MgBi2O4 [C2/m], (010)-oriented surface, 6.7 Å thick film by r²SCAN → surface energy 0.75 J/m2
sodium tetraiodoaluminate (NaAlI4) [I-4], (100)-oriented surface, 7.1 Å thick film by PBEsol → surface energy 0.02 J/m2
LaZrCu [Cmcm], (001)-oriented surface, 4.9 Å thick film by BLYP (remark: doubtful: it includes the strain energy of another functional's geometry) → surface energy 0.92 J/m2
IrPTe [Pmn2_1], (010)-oriented surface, 9.8 Å thick film by HSE06 (remark: doubtful: it includes the strain energy of another functional's geometry) → surface energy 1.40 J/m2
Fe8Sn [I4/mmm], (100)-oriented surface, 11.3 Å thick film by r²SCAN (remark: doubtful) → surface energy 2.08 J/m2
Cr2Ag2SbS6 [C2/m], (010)-oriented surface, 10.7 Å thick film by PBEsol+U+SOC (remark: doubtful: it includes the strain energy of another functional's geometry) → surface energy 0.57 J/m2
Y2PdGe [Amm2], (110) surface, 11.5 Å film by HSE06 (remark: doubtful: it includes the strain energy of another functional's geometry) → surface energy 1.08 J/m2
perite PbBiO2Cl, (110)-oriented surface, 10.2 Å thick film by PBEsol → surface energy 0.43 J/m2
Zr3NiCu2Al3 [P-62m], (10-10)-oriented surface, 5.6 Å thick film by LDA (remark: doubtful: it includes the strain energy of another functional's geometry) → surface energy 2.31 J/m2
BaNiSb [P2_13], (001)-oriented surface, 13.6 Å thick film by HSEsol (remark: doubtful: it includes the strain energy of another functional's geometry) → surface energy 0.66 J/m2
CdSnGe2O6 [C2/c], (001) surface, 10.5 Å film by r²SCAN (remark: doubtful: it includes the strain energy of another functional's geometry) → surface energy 0.56 J/m2
CdZn2O3 [I4/mmm], (110)-oriented surface, 6.7 Å thick film by MACE-MPA-0 (machine-learned potential) → surface energy 0.42 J/m2
InAl4Sb5 [I-4], (100)-oriented surface, 14.8 Å thick film by PET-OMat-S (machine-learned potential) → surface energy 0.76 J/m2
LaCo2AsN [Cmcm], (100) surface, 3.7 Å film by HSE06 (remark: doubtful: it includes the strain energy of another functional's geometry) → surface energy 1.20 J/m2
Mg3Y3Zn2Al [P-62m], (10-10)-oriented surface, 6.6 Å thick film by HISS (remark: doubtful: it includes the strain energy of another functional's geometry) → surface energy 1.33 J/m2
Li2PtAl [F-43m], (110)-oriented surface, 8.5 Å thick film by PET-MAD-S 1.6 (machine-learned potential) → surface energy 1.11 J/m2
MgCoAs [Pnma], (010)-oriented surface, 5.9 Å thick film by PET-OMat-S (machine-learned potential) → surface energy 1.03 J/m2
Pd4Te [P-42_1c], (110)-oriented surface, 3.8 Å thick film by r²SCAN → surface energy 1.29 J/m2
Sr4Au2N [I4/mmm], (001)-oriented surface, 15.7 Å thick film by HISS (remark: doubtful: it includes the strain energy of another functional's geometry) → surface energy 0.36 J/m2
FeIr3Zn2 [Cmmm], (010) surface, 6.3 Å film by HSE06 (remark: doubtful: it includes the strain energy of another functional's geometry) → surface energy 2.43 J/m2
In2SeS [Pmn2_1], (110)-oriented surface, 7.6 Å thick film by PBEsol (remark: doubtful: a label or description may not fit the structure that was computed) → surface energy 0.25 J/m2
Mg2ZnN2 [I4/mmm], (110)-oriented surface, 13.3 Å thick film by HSE03 (remark: doubtful: it includes the strain energy of another functional's geometry) → surface energy 0.62 J/m2
FeCo2Ni [R3m], (11-20)-oriented surface, 7.4 Å thick film by PET-OMat-S (machine-learned potential) → surface energy 2.44 J/m2
ZrPdIn2 [P4/mmm], (110)-oriented surface, 4.5 Å thick film by HSE06 (remark: doubtful: it includes the strain energy of another functional's geometry) → surface energy 1.21 J/m2
VAu3 [P4/nmm], (110)-oriented surface, 4.4 Å thick film by PBEsol → surface energy 1.33 J/m2
InGa2N2As [Imm2], (010)-oriented surface, 3.6 Å thick film by MACE-MPA-0 (machine-learned potential) → surface energy 0.43 J/m2
BaMoF6 [R-3m], (11-20)-oriented surface, 11.2 Å thick film by PBEsol → surface energy 0.13 J/m2
ZrCu2Ga [Fm-3m], (110) surface, 8.7 Å film by r²SCAN → surface energy 1.71 J/m2
PtNi2Si4 [R-3m], (11-20)-oriented surface, 7.3 Å thick film by PET-OMat-S (machine-learned potential) → surface energy 1.41 J/m2
ScGeTaO6 [P4_2nm], (100)-oriented surface, 9.3 Å thick film by PBEsol → surface energy 1.09 J/m2
Zr5TiZn6 [Cmmm], (010) surface, 6.9 Å film by SevenNet-0 (machine-learned potential) → surface energy 1.54 J/m2
IrRh2Pt [P4/mmm], (110)-oriented surface, 3.8 Å thick film by TM (remark: doubtful: it includes the strain energy of another functional's geometry) → surface energy 3.03 J/m2